DFT results

Crystal	Functional	Remark	Result
glassy Si0.87Al0.13O0.34N1.07	r2SCAN+rVV10	a learned potential made the glass; this method failed its lab check; its conductivities tend to be low	thermal conductivity (Allen-Feldman, 100 K) 0.493 W/m-K; thermal conductivity (Allen-Feldman, 150 K) 0.800 W/m-K; thermal conductivity (Allen-Feldman, 200 K) 1.04 W/m-K; thermal conductivity (Allen-Feldman, 250 K) 1.22 W/m-K; thermal conductivity (Allen-Feldman, 400 K) 1.54 W/m-K; thermal conductivity (Allen-Feldman, 500 K) 1.65 W/m-K
glassy ZnO–Ga2O3–WO3 (66.7 mol% ZnO, 11.1 mol% Ga2O3, 22.2 mol% WO3)	r2SCAN+rVV10	a learned potential made the glass; this method failed its lab check; its conductivities tend to be low	thermal conductivity (Allen-Feldman, 600 K) 0.751 W/m-K
glassy SiO2–Al2O3 (75 mol% SiO2, 25 mol% Al2O3)	r2SCAN+rVV10	a learned potential made the glass; this method failed its lab check; its conductivities tend to be low	thermal conductivity (Allen-Feldman, 600 K) 1.14 W/m-K
amorphous In53Al30Ga11Si6 oxide	r2SCAN+rVV10	a learned potential made the glass; this method failed its lab check; its conductivities tend to be low	thermal conductivity (Allen-Feldman, 100 K) 0.414 W/m-K; thermal conductivity (Allen-Feldman, 150 K) 0.558 W/m-K; thermal conductivity (Allen-Feldman, 200 K) 0.660 W/m-K; thermal conductivity (Allen-Feldman, 250 K) 0.732 W/m-K; thermal conductivity (Allen-Feldman, 400 K) 0.848 W/m-K; thermal conductivity (Allen-Feldman, 500 K) 0.884 W/m-K
glassy C0.6H0.4 (1.737 g/cc)	r2SCAN+rVV10	a learned potential made the glass; this method failed its lab check; its conductivities tend to be low	thermal conductivity (Allen-Feldman, 100 K) 0.351 W/m-K; thermal conductivity (Allen-Feldman, 150 K) 0.544 W/m-K; thermal conductivity (Allen-Feldman, 200 K) 0.708 W/m-K; thermal conductivity (Allen-Feldman, 250 K) 0.843 W/m-K; thermal conductivity (Allen-Feldman, 400 K) 1.12 W/m-K; thermal conductivity (Allen-Feldman, 500 K) 1.23 W/m-K
glassy Si89B11 (2.267 g/cc)	r2SCAN+rVV10	a learned potential made the glass; this method failed its lab check; its conductivities tend to be low	thermal conductivity (Allen-Feldman, 600 K) 0.812 W/m-K
glassy TiO2–Nb2O5 (95.8 mol% TiO2, 4.2 mol% Nb2O5)	r2SCAN+rVV10	a learned potential made the glass; this method failed its lab check; its conductivities tend to be low	thermal conductivity (Allen-Feldman, 600 K) 1.43 W/m-K
amorphous As45Te29Se26	r2SCAN+rVV10	a learned potential made the glass; this method failed its lab check; its conductivities tend to be low	thermal conductivity (Allen-Feldman, 100 K) 0.125 W/m-K; thermal conductivity (Allen-Feldman, 150 K) 0.130 W/m-K; thermal conductivity (Allen-Feldman, 200 K) 0.133 W/m-K; thermal conductivity (Allen-Feldman, 250 K) 0.134 W/m-K; thermal conductivity (Allen-Feldman, 400 K) 0.135 W/m-K; thermal conductivity (Allen-Feldman, 500 K) 0.135 W/m-K
glassy Ge27Se73 (at.%)	r2SCAN+rVV10	a learned potential made the glass; this method failed its lab check; its conductivities tend to be low	thermal conductivity (Allen-Feldman, 600 K) 0.143 W/m-K
glassy Si58N33O9 (at.%, 2.595 g/cc)	r2SCAN+rVV10	a learned potential made the glass; this method failed its lab check; its conductivities tend to be low	thermal conductivity (Allen-Feldman, 600 K) 1.06 W/m-K
amorphous Zr80La20 oxide	r2SCAN+rVV10	a learned potential made the glass; this method failed its lab check; its conductivities tend to be low	thermal conductivity (Allen-Feldman, 600 K) 1.07 W/m-K
glassy SiO2–TiO2–Nb2O5 (43.8 mol% SiO2, 37.9 mol% TiO2, 18.3 mol% Nb2O5)	r2SCAN+rVV10	a learned potential made the glass; this method failed its lab check; its conductivities tend to be low	thermal conductivity (Allen-Feldman, 100 K) 0.433 W/m-K; thermal conductivity (Allen-Feldman, 150 K) 0.591 W/m-K; thermal conductivity (Allen-Feldman, 200 K) 0.702 W/m-K; thermal conductivity (Allen-Feldman, 250 K) 0.784 W/m-K; thermal conductivity (Allen-Feldman, 400 K) 0.930 W/m-K; thermal conductivity (Allen-Feldman, 500 K) 0.981 W/m-K
glassy Ta2O5–GeO2–TiO2 (37 mol% Ta2O5, 35.6 mol% GeO2, 27.4 mol% TiO2)	r2SCAN+rVV10	a learned potential made the glass; this method failed its lab check; its conductivities tend to be low	thermal conductivity (Allen-Feldman, 600 K) 0.836 W/m-K
glassy SiO2–Y2O3–Al2O3 (63.9 mol% SiO2, 21.1 mol% Y2O3, 15 mol% Al2O3)	r2SCAN+rVV10	a learned potential made the glass; this method failed its lab check; its conductivities tend to be low	thermal conductivity (Allen-Feldman, 100 K) 0.417 W/m-K; thermal conductivity (Allen-Feldman, 150 K) 0.575 W/m-K; thermal conductivity (Allen-Feldman, 200 K) 0.685 W/m-K; thermal conductivity (Allen-Feldman, 250 K) 0.763 W/m-K; thermal conductivity (Allen-Feldman, 400 K) 0.896 W/m-K; thermal conductivity (Allen-Feldman, 500 K) 0.942 W/m-K
glassy Al2O3–Ta2O5–TiO2 (31.2 mol% Al2O3, 28.8 mol% Ta2O5, 40 mol% TiO2)	r2SCAN+rVV10	a learned potential made the glass; this method failed its lab check; its conductivities tend to be low	thermal conductivity (Allen-Feldman, 600 K) 1.08 W/m-K
an amorphous solid of 5.0% Li2O, 95.0% GeO2 by moles	r2SCAN+rVV10	a learned potential made the glass; the cells have voids; this method failed its lab check; its conductivities tend to be low	thermal conductivity (Allen-Feldman, 600 K) 0.645 W/m-K